reaction Ir(CH2CHCH2)3(g) → Ir(s) + CH2CCH2(g) + 3 C2H2(g) + 5/2 H2(g); RPBE//rev-vdW-DF2 (remark: this method missed its lab check, putting depositions too far uphill); electronic reaction energy: 6.70 eV; reaction free energy with each gas at 1 bar (200 °C): 1.90 eV; reaction free energy with each gas at 1 bar (300 °C): 1.07 eV; reaction free energy with each gas at 1 bar (400 °C): 0.23 eV